DFT results

harmonic transition-state theory on r2SCAN+rVV10//rev-vdW-DF2 predicts that the reaction HfCp2Cl2* → Hf(cyclo[CCHCHCHCH])CpCl2* + H* on Si-terminated HfSi(210) (axes b < c < a) (remark: the same calculation in rev-vdW-DF2 missed its lab check on barriers; an adsorbate's ring lies on the surface, and has nearly left its metal) has a log10 of the reverse reaction rate per site in s⁻¹ at unit coverages and 300 °C of 6.3.
harmonic transition-state theory on optB88-vdW//rev-vdW-DF2 predicts that the step BH3* + F* → BH2* + HF* on Rh(111) with a preadsorbed F coverage of 11.9 nm⁻² (1.01 nm² cell) (remark: the same calculation in rev-vdW-DF2 missed its lab check on clean surfaces' barriers; an adsorbed state may be short-lived; only an estimate, as no saddle converged) has a log10 of the reverse reaction rate per site in s⁻¹ at unit coverages and 300 °C of -8.7.
harmonic transition-state theory on r2SCAN+rVV10//rev-vdW-DF2 predicts that cleavage of Si3H8* into SiH3SiHSiH3* and H* on CoSi(100) with Co/Si termination and 1.9 preadsorbed EtCp per nm² (1.56 nm² cell) (remark: the same calculation in rev-vdW-DF2 missed its lab check on clean surfaces' barriers; the barrier may be too high, as the path starts above the reactants' lowest state; the slab's lower magnetic state isn't used) has a log10 of the reverse reaction rate per site in s⁻¹ at unit coverages and 300 °C of 4.0 and a log10 of the reactive sticking coefficient at 300 °C, neglecting site blocking by the layer of 0.0.
harmonic transition-state theory on rev-vdW-DF2 gives the reaction Al(CH3)3* → Al(CH3)2* + CH3* on Al/Ni-terminated NiAl(110) precovered with 3.2 CH2CHCH2 per nm² (0.94 nm² cell) (remark: this method missed its lab check on clean surfaces' barriers; the saddle has no imaginary mode on a rigid slab) a log10 of the reverse reaction rate per site in s⁻¹ at unit coverages and 300 °C of 6.7.
harmonic transition-state theory on optB88-vdW//rev-vdW-DF2 gives the decomposition of SiH2Cl2* to SiHCl2* + H* over silicon-terminated NbSi2(10-12) with preadsorbed bromine (6.5 atoms/nm²) (1.53 nm² cell) (remark: the same calculation in rev-vdW-DF2 missed its lab check on clean surfaces' barriers; the surface itself rearranges; the layer rearranges into a higher form than its reference, and a lower one may exist) a log10 of the reverse reaction rate per site in s⁻¹ at unit coverages and 300 °C of 6.1 and a log10 of the reactive sticking coefficient at 300 °C, neglecting site blocking by the layer of -12.0.
harmonic transition-state theory on RPBE//rev-vdW-DF2 predicts that the elementary step HI* + O* → OH* + I* on Ti5Si3(0001) with mixed Si/Ti termination (remark: the program warned about an electronic state; the barrier may be far too high, as the path may not begin at the reactant's lowest pose) has a log10 of the reverse reaction rate per site in s⁻¹ at unit coverages and 300 °C of 0.7.
harmonic transition-state theory on rev-vdW-DF2 gives the reaction Zr(CH3CH(CH2)CH3)CpCl2* → Zr(CH3C(CH2)CH3)CpCl2* + H* on Al-terminated D023-ZrAl3(110) (remark: this method missed its lab check on barriers; a bond is so stretched that an adsorbate may be little more than its pieces; the barrier may be too low, as DFT didn't follow the whole path) a log10 of the reverse reaction rate per site in s⁻¹ at unit coverages and 300 °C of 10.5.
harmonic transition-state theory on rev-vdW-DF2 predicts that the reaction of adsorbed TiBr4 with adsorbed hydrogen to form adsorbed TiBr3 and adsorbed HBr on Si/Ti-terminated C54-TiSi2(131), with cell axes ordered a < b < c (remark: this method missed its lab check on barriers; the path's real top is probably higher; probably too high; only an estimate, as no saddle converged) has a log10 of the reverse reaction rate per site in s⁻¹ at unit coverages and 300 °C of 9.1.